{"compound": "Mg2Cd2STe3", "space_group": "Cm, no. 8", "system": "at a pressure of 1.5 GPa", "method": "HSEsol", "mean atomic volume [Å3/atom]": 29.7}
{"compound": "HfZrTiTe6", "space_group": "R3, no. 146", "method": "rVV10", "density of states N(E) averaged over approximately EF ± 0.4 eV [states/eV per atom]": 0.486, "largest normal-mode wavenumber at the simulation cell's Brillouin-zone center [1/cm]": 211.1}
{"compound": "SnCl3", "space_group": "R-3, no. 148", "method": "PET-OMAD-S+D3(BJ) (machine-learned potential)", "ΔEf [eV atom⁻¹]": -0.95}
{"compound": "Na2SnF6", "space_group": "P-31m, no. 162", "method": "GGA-PBEsol", "second-order elastic constant C33 [GPa]": 67.90, "second-order elastic constant C44 [GPa]": 31.97, "Poisson's ratio νH in the Hill approximation": 0.274, "polycrystalline longitudinal sound velocity [km s⁻¹]": 4.410, "shear sound speed (polycrystalline) [km s⁻¹]": 2.459, "ΘD (elastic) [K]": 339.8}
{"compound": "TiMo2", "space_group": "Cmme, no. 67", "method": "r2SCAN+SOC", "mean atomic volume [Å3/atom]": 16.0}
{"compound": "δ-GaSe", "space_group": "P63mc", "system": "-1% uniaxial strain along [11-20]", "method": "CHGNet 0.3.0+D3(BJ) (machine-learned potential)", "E(ε) − E(0) [meV per atom]": 0.160, "uniaxial stress σ (positive in tension) [GPa]": -0.286}
{"compound": "AuGaSe2", "space_group": "I-42d", "method": "r²SCAN", "mean atomic volume [Å3/atom]": 24.5}
{"compound": "Ga2Al5As2Sb5", "space_group": "R3m, no. 160", "method": "GGA-PBEsol", "mean atomic volume [Å3/atom]": 27.1}
{"compound": "ScZr3C", "space_group": "Pm-3m, no. 221", "method": "HSE", "ΔEf [eV atom⁻¹]": -0.34}
{"compound": "Bi2OS2", "space_group": "P4/nmm, no. 129", "system": "+3% biaxial strain parallel to (110), zero out-of-plane strain", "method": "rVV10", "remark": "without LO-TO splitting", "ω_max(Γ) [1/cm]": 427}
{"compound": "K2Li2ZrTe4", "space_group": "C222, no. 21", "method": "PET-OMat-S+D3(BJ) (machine-learned potential)", "bulk modulus [GPa]": 16}
{"compound": "AuPt2", "space_group": "C2/m, no. 12", "method": "r²SCAN", "mean atomic volume [Å3/atom]": 16.1}
{"compound": "In2BiSbS2", "space_group": "Cm, no. 8", "system": "-2% uniaxial deformation along [010]", "method": "SevenNet-0+D3(BJ) (machine-learned potential)", "remark": "without LO-TO splitting", "ω_max(Γ) [1/cm]": 255}
{"compound": "BiGaO3", "space_group": "Pmc21", "method": "GGA-PBEsol", "bulk modulus [GPa]": 101}
{"compound": "PbB2ZrS5O", "space_group": "P1, no. 1", "method": "r²SCAN", "static dielectric constant": 24.7}
{"compound": "epsilon-Cu3Sn", "space_group": "Pmmn, no. 59", "method": "GGA-PBEsol", "density of states N(E) averaged over approximately EF ± 0.2 eV [states/eV per atom]": 0.266}
{"compound": "GaAl5SbAs5", "space_group": "P3m1, no. 156", "method": "GW (G₀W₀@HSE06)", "calculated band gap [eV]": 1.38}
{"compound": "TaPd", "space_group": "P4/nmm, no. 129", "method": "GGA-PBEsol", "mean atomic volume [Å3/atom]": 16.1}
{"compound": "Ta3IrGa5", "space_group": "P-62m", "method": "GGA-PBEsol", "frequency of the lowest Γ-point optical mode (negative values denote imaginary frequencies) [1/cm]": 71.33}
{"compound": "Ba2MgF6", "space_group": "I4/mmm, no. 139", "method": "GGA-PBEsol", "static dielectric constant": 16.3}
{"compound": "cubic MnZrF6", "space_group": "Fm-3m", "system": "-0.5% biaxial strain in the (001) plane", "method": "PBE0", "calculated band gap [eV]": 6.42}
{"compound": "HgZnTe2", "space_group": "I-42d, no. 122", "system": "at a pressure of 4.5 GPa", "method": "HSE", "mean atomic volume [Å3/atom]": 29.4}
{"compound": "Rb2NbSeI2Br3", "space_group": "Fmm2", "method": "DFT-LDA", "calculated band gap [eV]": 0.54}
{"compound": "CaAuAs", "space_group": "P-6m2, no. 187", "system": "+4.5% uniaxial deformation along [1-100]", "method": "r²SCAN", "frequency of the lowest Γ-point optical mode (negative values denote imaginary frequencies) [1/cm]": 37.47}
{"compound": "MgCd4S5", "space_group": "R3m, no. 160", "system": "-3.6% biaxial strain parallel to (11-20), zero out-of-plane strain", "method": "r²SCAN", "E(ε) − E(0) [meV per atom]": 28.85, "mean in-plane normal stress in the tension-positive convention [GPa]": -5.524}
{"compound": "BaYF5", "space_group": "P4/mmm, no. 123", "system": "(001)-plane biaxial strain: -2.25%", "method": "r²SCAN", "static dielectric constant": 10.6}
{"compound": "Mg5ZnTe6", "space_group": "P-31m", "system": "-2% uniaxial strain along [0001]", "method": "r2SCAN+rVV10", "E(ε) − E(0) [meV per atom]": 2.913, "uniaxial stress σ (positive in tension) [GPa]": -1.816}
{"compound": "VNb2Rh3", "space_group": "P4/mmm, no. 123", "method": "r²SCAN", "frequency of the lowest Γ-point optical mode (negative values denote imaginary frequencies) [1/cm]": 80.75}
{"compound": "CaTlO6Br", "space_group": "P312, no. 149", "method": "r²SCAN", "average electron effective mass [m0]": 0.46}
{"compound": "AuCuGaAl", "space_group": "Cmme, no. 67", "method": "HSE", "calculated band gap [eV]": 0.00}
{"compound": "SnGeSi", "space_group": "C2/m, no. 12", "method": "r2SCAN+rVV10", "ΔEf [eV atom⁻¹]": 0.07}
{"compound": "Sc2InYN4", "space_group": "C2/m, no. 12", "method": "PET-OMat-S (machine-learned potential)", "ΔEf [eV atom⁻¹]": -1.33}